Calculated properties

crystal; symmetry; system; functional; remark; energy of substitution [eV]
Ag2Cu2TiS4; I-42m; Sc substituting for Ti, 1 in 4; HSE06; doubtful: it includes the strain energy of another functional's geometry; 0.85
tetragonal Al₂FeNi; P4/mmm; Au substitutional on Ni, site fraction 1/8; PET-OMat-S (machine-learned potential); -; 0.81
monoclinic tritin tetroxide; P2₁/c; Tl substitutional on Sn (3-fold site), site fraction 1/12; r²SCAN; doubtful: it includes the strain energy of another functional's geometry; 2.00
monoclinic FO₃SeY; P2₁/c; H substitutional on O (3-fold site), site fraction 1/12; PBEsol; -; 4.36
triclinic Al₂Ba₂CaP₄; P1̄; Lu substitutional on Ca, site fraction 1/4; r2SCAN+SOC; -; -0.08
tetragonal Se₄SnTl₂Zn; I4̄2m; Cd substitutional on Zn, site fraction 1/4; r2SCAN+SOC; -; 0.08
SrRuCoAs2; I-4m2; Ba substituting for Sr, 1 in 5; PBEsol; -; -0.02
D022 NbPd₃; -; Ta substitutional on Nb, site fraction 1/9; vdW-DF2; doubtful: it includes the strain energy of another functional's geometry; -0.07
cubic AgInPdZn; F4̄3m; Au substitutional on Zn, site fraction 1/8; PBEsol; doubtful; -0.05
YCoC; P42/mmc; N substituting for C, 1 in 8; HSE06; doubtful: it includes the strain energy of another functional's geometry; -2.18
L12 Pd3Sn; Pm-3m; Al substituting for Pd, 1 in 24; r²SCAN; -; -0.32
rhombohedral HfMgO₆V₂; R3; Zr substitutional on Hf, site fraction 1/4; r²SCAN; doubtful; 0.20